DFT results

According to DFT (r2SCAN), GeRh2Y2 [C2/c, No. 15] has a second-order elastic constant C11 of 168 GPa, a second-order elastic constant C12 of 93.4 GPa, a second-order elastic constant C13 of 85.3 GPa, a second-order elastic constant C22 of 154 GPa, a second-order elastic constant C23 of 98.6 GPa and a second-order elastic constant C33 of 145 GPa.
According to r2SCAN+rVV10, C12H8N2O4Zn [Fdd2, No. 43] has a second-order elastic constant C44 of 3.6 GPa, a second-order elastic constant C55 of 22.5 GPa and a second-order elastic constant C66 of 7.4 GPa.